DFT results

third transition state in the aqueous oxidation of the Si-H bond of Si(SiH3)(OH)2-H (a cluster model of silicon) by peracetic acid, 3 further explicit waters, etchant at 1 mol/L, multistep oxidation; at this point: H-O forms, Si-H breaks, O-O breaks and 3 H transfers by ωB97M-V/SMD//B3LYP-D4 => Wiberg bond index (WBI) for the Si-H bond to the departing group 0.57, intrinsic atomic orbital partial charge on the central silicon atom 1.30 e, leaving-hydrogen IAO charge -0.18 e
α-cristobalite SiO2(101) with 4.9 single silanols per nm², reaction O-Hf(NEtMe)3* + O → O-HfO(NEtMe)2* + NEtMe (ligand's substitution by a radical; following O-H* + Hf(NEtMe)4 → O-Hf(NEtMe)3* + HNEtMe; the grafted Hf is bonded to one O and one OH of the surface), 1.63 nm² cell by r2SCAN+rVV10 => formed Hf-O bond length in the final state (FS) 1.84 Å